Calculated properties

We ran B2GP-PLYP-D3(BJ)//ωB97X-D3(BJ) on Br⁻ formation from gaseous LaBr2(NH2) by electron-induced ion-pair dissociation, leaving LaBr(NH2)⁺ (remark: not checked against measurements) and found that its thermochemical reaction threshold ΔE(0 K) is 6.91 eV.